DFT results

Within HSE06 on r2SCAN geometries, an O atom (bonded to 2 In, 1 Ga and 1 Zn; to 1 In, 1 Ga and 1 Zn without the defect; 3.61 Å from the defect) at interstitial H (charge +1; as a hydroxyl; nearest metals Zn at 2.5 Å, Zn at 2.5 Å, In at 2.6 Å, In at 2.8 Å and In at 3.1 Å) in InGaZnO4 in the amorphous state (remark: such values missed their lab check; a learned potential made the glass; includes a lasting rearrangement of the glass) is found to have a nuclear quadrupole coupling constant C_Q of ¹⁷O of 2.74 MHz.